HSE06 predicts that MgHfNiZn in F-43m has a density of states within about 0.2 eV of the Fermi level of 0.424 states/eV per atom, a mean Fermi velocity of 5.092 10⁵ m/s, a shear modulus (Hill average) of 53.18 GPa, a Young's modulus (Hill average) of 137.3 GPa, an elastic constant C11 of 156.0 GPa and an elastic constant C12 of 86.40 GPa.

LAK predicts that IrGe in P63/mmc has a density of states within about 0.2 eV of the Fermi level of 0.346 states/eV per atom and a mean Fermi velocity of 8.743 10⁵ m/s.

v2-sregTM gives GaBaSiF in P4/nmm (in the BaAlSiF lattice) (remark: doubtful) a density of states within about 0.2 eV of the Fermi level of 0.106 states/eV per atom.

r2SCAN predicts that Al4Pd2YBa in Amm2 has a density of states within about 0.2 eV of the Fermi level of 0.515 states/eV per atom.

TASK predicts that Mo in Im-3m (+1.6% biaxial strain in the (110) plane, other dimensions held) has a density of states within about 0.2 eV of the Fermi level of 0.557 states/eV per atom and a mean Fermi velocity of 8.463 10⁵ m/s.

r2SCAN+SOC gives AgCuAu in P3m1 a density of states within about 0.2 eV of the Fermi level of 0.274 states/eV per atom.

BEEF-vdW gives Fe2Pt5Pd in I4/mmm (remark: not the ground state) a density of states within about 0.2 eV of the Fermi level of 1.059 states/eV per atom, a spin polarisation near the Fermi level of -42.76 % and a largest spin moment on one atom of 3.269 μB.

PBEsol gives NbPtS3Se in P3m1 a density of states within about 0.2 eV of the Fermi level of 0.697 states/eV per atom.